Calculated properties

We ran v2-sregTM on the (110) surface of Sn3Te (space group P4/mmm) (12.3 Å film) and found that its vacuum work function is 4.02 eV.

We ran DFT (PBEsol) on the NiRb$_2$Sb$_2$(100) surface (space group Cmcm, orthorhombic) (11.0 Å film) and found that its vacuum work function is 2.97 eV.

When the (001) surface of MgZr2N3 (space group Pnma) (14.3 Å film) is calculated with mBEEF, the vacuum work function is 2.57 eV.

When the FeCaBa$_2$O$_6$(110) surface (space group Fm-3m, cubic) (11.5 Å film) is calculated with HSE06 hybrid DFT (remark: doubtful: this k-mesh is coarse for a metal), the vacuum work function is 4.94 eV.

When the IrW(110) surface (space group P4/mmm, tetragonal) (11.7 Å film) is calculated with DFT (PBEsol), the vacuum work function is 4.82 eV.

When the (11-20) surface of ScPd2AgGa2 (space group P-3m1) (8.8 Å film) is calculated with r2SCAN meta-GGA, the vacuum work function is 4.40 eV.

We ran mBEEF on the SnPtRhSc(100) surface (space group I-4m2, tetragonal) (4.2 Å film) and found that its vacuum work function is 3.71 eV.

When the W$_5$Ta(100) surface (space group C2/m, monoclinic) (14.3 Å film) is calculated with r2SCAN meta-GGA, the vacuum work function is 4.15 eV.

We ran r2SCAN meta-GGA on the (10-10) surface of Y3Cu2In3 (space group P-62m) (6.5 Å film) and found that its vacuum work function is 3.34 eV.

When the Cu$_4$NiCo(11-20) surface (space group P3m1, trigonal) (5.0 Å film) is calculated with AM05, the vacuum work function is 4.11 eV.

We ran DFT (PBEsol) on a niobium substitutional on tantalum (site 4 of 4) in a sheet of WTa$_4$Se$_{10}$ (1 in 8) and found that its vacuum work function is 5.35 eV.

We ran r2SCAN meta-GGA on the ZnNb$_4$Ti$_4$(100) surface (space group I4/mmm, tetragonal) (4.7 Å film) and found that its vacuum work function is 3.59 eV.

When the (110) surface of IrCoGe2 (space group P4/mmm) (4.1 Å film) is calculated with r2SCAN meta-GGA (remark: doubtful), the vacuum work function is 4.80 eV.

We ran DFT-LDA on the A15 Mo(001) surface (10.6 Å film) and found that its vacuum work function is 4.40 eV. Measurements on Mo (bcc, Im-3m) find a work function of 4.53 eV (single crystal, (001) face).

We ran HSE06 hybrid DFT on a nitrogen substitutional on sulfur (site 3 of 9) in a sheet of Zr$_2$Hf$_3$S$_9$Te (1 in 18) (remark: doubtful) and found that its vacuum work function is 6.42 eV.

When the (110) surface of ScSbSe (space group P4/nmm) (5.4 Å film) is calculated with DFT (PBEsol), the vacuum work function is 3.60 eV.

When the (110) surface of Ti2TaIr (space group P4/mmm) (8.7 Å film) is calculated with DFT (PBEsol), the vacuum work function is 4.29 eV.

When the PtTa$_5$(100) surface (space group C2/m, monoclinic) (14.4 Å film) is calculated with HISS, the vacuum work function is 4.19 eV.

When a (001) slab of Al$_4$NiSc$_2$Si$_2$ (about 9 Å thick (on the ordered crystal's own axes)) is calculated with TM, the vacuum work function is 3.21 eV.

We ran DFT-LDA on the PdTa$_5$(110) surface (space group P4/mmm, tetragonal) (9.3 Å film) and found that its vacuum work function is 4.50 eV.

When the In$_2$NiCa(001) surface (space group Cmcm, orthorhombic) (7.5 Å film) is calculated with r2SCAN+rVV10, the vacuum work function is 4.01 eV.

When the (11-20) surface of WMoCr (space group P3m1) (8.6 Å film) is calculated with HSEsol+SOC, the vacuum work function is 4.91 eV.

We ran r2SCAN meta-GGA on the Au$_4$Ti(101) surface (space group I4/m, tetragonal) (6.7 Å film) and found that its vacuum work function is 5.00 eV.

When the (0001) surface of Ni2AgSn4 (space group R-3m) (8.8 Å film) is calculated with DFT (PBEsol), the vacuum work function is 4.18 eV.